DFT results

Q: What does r²SCAN give for Mg2Sc2Zr6C3N7 in Cmmm?
A: The electrical resistivity due to phonon scattering at 300 K in the direction of highest conductivity, calculated with r²SCAN is 29.34 μΩ cm, the resistivity anisotropy ρ_max/ρ_min (r2SCAN) is 1.50, the phonon-limited resistivity at 77 K from the Ziman formula (r2SCAN) is 2.11 μΩ cm, the phonon-limited temperature coefficient of resistivity α (r2SCAN, 300 K) is 0.499 % per K, the electron transport lifetime τ_tr at 300 K (Drude model, r2SCAN) is 14.7 fs and the Drude plasma frequency calculated with r2SCAN is 3.06 eV.

Q: What does r²SCAN give for W2ReRh3 in P2/c?
A: The electrical resistivity due to phonon scattering at 300 K in the direction of highest conductivity, calculated with r²SCAN is 12.45 μΩ cm, the resistivity anisotropy ρ_max/ρ_min (r2SCAN) is 1.28, the phonon-limited resistivity at 77 K from the Ziman formula (r2SCAN) is 2.02 μΩ cm, the phonon-limited temperature coefficient of resistivity α (r2SCAN, 300 K) is 0.365 % per K, the electron transport lifetime τ_tr at 300 K (Drude model, r2SCAN) is 12.1 fs and the Drude plasma frequency calculated with r2SCAN is 5.34 eV.

Task: estimate the r²SCAN result for B2 RuAl in Pm-3m.
Answer: electrical resistivity due to phonon scattering at 300 K in the direction of highest conductivity, calculated with r²SCAN 6.77 μΩ cm, resistivity anisotropy ρ_max/ρ_min (r2SCAN) 1.00, phonon-limited resistivity at 77 K from the Ziman formula (r2SCAN) 0.91 μΩ cm, phonon-limited temperature coefficient of resistivity α (r2SCAN, 300 K) 0.373 % per K, electron transport lifetime τ_tr at 300 K (Drude model, r2SCAN) 11.2 fs and Drude plasma frequency calculated with r2SCAN 8.02 eV

Task: estimate the r²SCAN result for ZrNb2C2 in Immm.
Answer: electrical resistivity due to phonon scattering at 300 K in the direction of highest conductivity, calculated with r²SCAN 11.98 μΩ cm, resistivity anisotropy ρ_max/ρ_min (r2SCAN) 3.65, phonon-limited resistivity at 77 K from the Ziman formula (r2SCAN) 1.69 μΩ cm, phonon-limited temperature coefficient of resistivity α (r2SCAN, 300 K) 0.443 % per K, electron transport lifetime τ_tr at 300 K (Drude model, r2SCAN) 16.5 fs and Drude plasma frequency calculated with r2SCAN 4.10 eV